DFT results

O3-NaCrO$_{2}$ (#166), -3% strain along the [1-100] axis, no transverse cell relaxation
functional: MACE-MPA-0+D3(BJ) (machine-learned potential)
remark: not the ground state; without LO-TO splitting
highest zone-center phonon: 542 cm⁻¹

trigonal HgMg$_{3}$S$_{3}$Se (#156)
functional: r²SCAN
shear modulus (Hill average): 18.29 GPa
Young's modulus (Hill average): 49.54 GPa
elastic constant C11: 82.53 GPa
elastic constant C12: 47.47 GPa
elastic constant C13: 39.40 GPa

cubic CuCr$_{4}$VS$_{8}$ (#216)
functional: SevenNet-l3i5 (machine-learned potential)
remark: not the ground state
volume: 17.8 Å³ per atom

hexagonal ZrHfN$_{2}$ (#187)
functional: GGA-PBE
resistivity times mean free path, ρλ (in the basal plane): 27.73 10⁻¹⁶ Ω m²
resistivity times mean free path, ρλ (along c): 6.773 10⁻¹⁶ Ω m²
Poisson's ratio (Hill average): 0.253
longitudinal speed of sound in a polycrystal: 6.629 km/s
transverse speed of sound in a polycrystal: 3.813 km/s
elastic Debye temperature: 552.0 K

monoclinic HfZr$_{6}$CN$_{6}$ (#8), biaxial ε$_{∥}$ = +0.75%, (100) plane
functional: DFT-LDA
volume: 11.8 Å³ per atom

Sb2Te3, sheet
functional: r²SCAN
electron affinity: 4.23 eV

orthorhombic In$_{2}$AlP$_{2}$Sb (#44)
functional: revPBE
remark: without LO-TO splitting
highest zone-center phonon: 358 cm⁻¹

hexagonal SiC (#194)
functional: MS2
density of states within about 0.2 eV of the Fermi level: 0.090 states/eV per atom